## Sr₂CaAg₆ (space group P6/mmm, no. 191), (101̄0) surface plane, 7.1 Å thin film
GGA-PBEsol results
DOS within ~0.2 eV of EF: 0.337 states/eV per atom

## ordered CdS₀.₅Se₀.₅ (space group R3m, no. 160), neutral interstitial O atom (Oᵢ), vs. pure elements, 48 atoms/cell
HSE results
formation energy E_f: 0.15 eV

## CaSn₂Te₃ (space group P3̄m1, no. 164), (101̄0) surface plane, 15.4 Å thin film
r2SCAN+rVV10 results
conduction band minimum below the vacuum level: 4.03 eV

## RbKAuSb (space group Ama2, no. 40), neutral K vacancy (V_K), vs. pure elements, 32 atoms/cell
r²SCAN results
formation energy E_f: 1.53 eV

## Pb₃S₂Te (space group C2/c, no. 15)
HSE results
theoretical lowest direct band-gap energy E_dir: 1.017 eV

## Ti₃Si (space group Pm3̄n, no. 223)
r2SCAN-L results
DOS within ~0.4 eV of EF: 1.419 states/eV per atom

## Sr4TaTi3O12 (space group Im-3m), neutral B interstitial, 40-atom cell
r2SCAN+SOC results
DOS within ~0.4 eV of EF: 0.230 states/eV per atom

## GaAl₂N₂P (space group P3m1, no. 156), Mg substituting for Al (Mg_Al) (site 3 of 4), substituted fraction x = 1/16
HSE results
DOS within ~0.4 eV of EF: 0.045 states/eV per atom

## AgGaTe2 (space group I-42d), Mo substituting for Ag, 1 in 8
r2SCAN+rVV10 results
substitution energy: 3.13 eV

## LaNiAs₂ (space group P4/nmm, no. 129), (100) surface plane, 9.9 Å thin film
HSE12 results
remark: doubtful: it includes the strain energy of another functional's geometry
γ_surf: 0.95 J/m^2

## Sc₃RhAl₃Si₂ (space group P6̄2m, no. 189), Sn substituting for Al (Sn_Al), substituted fraction x = 1/9
GGA-PBEsol results
DOS within ~0.4 eV of EF: 0.388 states/eV per atom

## BaSrAg2Zn2 (space group P-3m1)
GGA-PBEsol results
DOS within ~0.2 eV of EF: 0.624 states/eV per atom
Voigt–Reuss–Hill shear modulus: 12.16 GPa
Hill-averaged Young's modulus: 32.98 GPa
C11: 67.68 GPa
C12: 44.45 GPa
C13: 29.44 GPa

## Lu₂Rh₅B₄ (space group Fmmm, no. 69)
GGA-PBEsol results
atomic volume: 13.0 Å³ per atom

## ordered ZnS₀.₄Se₀.₂Te₀.₄ (space group I4̄m2, no. 119), neutral native Se interstitial (Seᵢ), vs. pure elements, 30 atoms/cell
GGA-PBEsol results
formation energy E_f: 1.56 eV

## orthorhombic MgSiN2 (space group Pna21), Sb substituting for Mg, 1 in 8
LDA+U results
net spin magnetization integrated over the cell: 0.965 μ_B
maximum atom-resolved spin moment: 0.257 μ_B

## Ra₂CaSeO₆ (space group Fm3̄m, no. 225)
GGA-PBEsol results
frequency of the lowest Γ-point optical mode (negative values denote imaginary frequencies): 96.30 cm-1
direction-averaged optical dielectric constant: 4.305
orientationally averaged refractive index in the long-wavelength limit: 2.075
birefringence (ne − no): 0.000

## Ge₆As₄SbP (space group Cm, no. 8)
r2SCAN+D3(BJ) results
CBM effective mass: 0.17 m0

## Ca2MgPt4Si3 (space group P-4m2), Pb substituting for Si (4-fold site), 1 in 12
HSE03 results
DOS within ~0.4 eV of EF: 0.414 states/eV per atom

## TaAlSi (space group P3₂12, no. 153), (0001) surface plane, 9.0 Å thin film
rev-vdW-DF2 results
DOS within ~0.2 eV of EF: 0.598 states/eV per atom

## Y₂Pt₂Bi (space group P4/mbm, no. 127), neutral Pt on the Y site (Pt_Y), 30-site supercell
r²SCAN results
DOS within ~0.4 eV of EF: 0.434 states/eV per atom

## LaPtGa3 (space group I4mm), (100) surface, 8.7 Å film
r²SCAN results
E_vac − EF: 3.99 eV

## A15 trivanadium silicide, Ga substituting for Si (Ga_Si), substituted fraction x = 1/8
HSE results
DOS within ~0.4 eV of EF: 0.805 states/eV per atom

## Ti8AlSb2 (space group C2/m), (001) surface, 12.7 Å film
HSE results
theoretical band-gap energy: 0.00 eV

## ordered Zr₀.₅Ti₀.₅MoC₂ (space group C2/m, no. 12), (010) surface plane, 4.6 Å thin film
GGA-PBEsol results
DOS within ~0.2 eV of EF: 0.425 states/eV per atom